Simulation summary

film of SiO2(001) [P4_12_12] on Sc4C3(100) | r2SCAN+rVV10 with HSE06 band edges | valence offset (film less substrate): -5.52 eV | conduction offset (film less substrate): 1.06 eV
film of MgGeP2(001) on GaAs(110), coincidence cell 2 | r2SCAN+rVV10 with HSE06 band edges | valence offset (film less substrate): -0.547 eV | conduction offset (film less substrate): 0.232 eV
film of Si2N2O(110) on Ca2Ga2O5(010) | r2SCAN+rVV10 with HSE06 band edges | valence offset (film less substrate): 0.489 eV | conduction offset (film less substrate): 3.13 eV
film of SrMoO4(101) on Ge(111), coincidence cell 3 | r2SCAN+rVV10 with HSE06 band edges | valence offset (film less substrate): -4.13 eV | conduction offset (film less substrate): 0.383 eV
film of PrOBr(001) on Ge(100) | r2SCAN+rVV10 with HSE06 band edges (remark: 4f levels left out) | valence offset (film less substrate): -2.36 eV | conduction offset (film less substrate): 2.35 eV
R-3m KHoS2(0001) on C2/m Al2O3(100) | r2SCAN+rVV10 with HSE06 band edges (remark: 4f levels left out) | valence offset (film less substrate): 5.42 eV | conduction offset (film less substrate): 1.96 eV
Pnnm PtO2(110) on Pn-3m SiC2N4(110) | r2SCAN+rVV10 with HSE06 band edges | valence offset (film less substrate): -0.666 eV | conduction offset (film less substrate): -4.12 eV
film of SrTiO3(110) on tetragonal BaTiO3(110), coincidence cell 2 | r2SCAN+rVV10 with HSE06 band edges | valence offset (film less substrate): 0.0265 eV | conduction offset (film less substrate): 0.0776 eV; vs expt.: the interface of SrTiO3 with BaTiO3: valence band offset 0 eV (in size)
film of La2Zr2O7(110) on Si(110) | r2SCAN+rVV10 with HSE06 band edges | valence offset (film less substrate): -3.10 eV | conduction offset (film less substrate): 1.33 eV
film of AlInN2(010) [wurtzite (10-10)] on BiOF(001) | r2SCAN+rVV10 with HSE06 band edges | valence offset (film less substrate): 2.30 eV | conduction offset (film less substrate): 0.614 eV
I4/mmm BaO2(001) on Pn-3m SiC2N4(110) | r2SCAN+rVV10 with HSE06 band edges | valence offset (film less substrate): 1.80 eV | conduction offset (film less substrate): 0.0957 eV
film of MgPdF6(21-3-2) on MgF2(110) | r2SCAN+rVV10 with HSE06 band edges | valence offset (film less substrate): -0.148 eV | conduction offset (film less substrate): -5.54 eV